Computed values

crystal	symmetry	method	remark	energy of formation [eV/atom]
magnesium cadmium beryllium selenide (Mg<sub>3</sub>Cd<sub>2</sub>BeSe<sub>6</sub>)	P3m1	PBEsol	-	-0.9
NbIrGa<sub>5</sub> intermetallic	P4/mmm	LDA	doubtful: it includes the strain energy of another functional's geometry	-0.3
SrPd<sub>2</sub>CdAl intermetallic	I-4m2	PET-OMat-S (machine-learned potential)	-	-0.6
PbHg3S4	P-43m	rSCAN	doubtful: it includes the strain energy of another functional's geometry	-0.3
BaZrSnO5	C2/c	MACE-MPA-0 (machine-learned potential)	-	-2.7
Zr3Nb2Se10	C2/m	rev-vdW-DF2	-	-1.1
Y<sub>4</sub>Sc<sub>3</sub> intermetallic	I4/mmm	optB88-vdW	doubtful: it includes the strain energy of another functional's geometry	0.1
Ag<sub>2</sub>BiSbO<sub>4</sub>	C2	MACE-MPA-0+D3(BJ) (machine-learned potential)	doubtful: it relaxed to a cell whose proportions differ from the given one's by over 8%	-0.9